Computed values

compound & system & theory & remark & enthalpy at 298 K relative to the separated reactants [kJ/mol] \\
\hline
post-reactive complex for IrF$_6$ + In(CH$_3$)$_3$ → Ir(CH$_3$)F$_5$ + In(CH$_3$)$_2$F (ligand exchange, gas phase) & quartet & PBE0-D3(BJ)//ωB97X-D3(BJ) & not checked against measurements; strong spin-orbit coupling is left out & -304.8 \\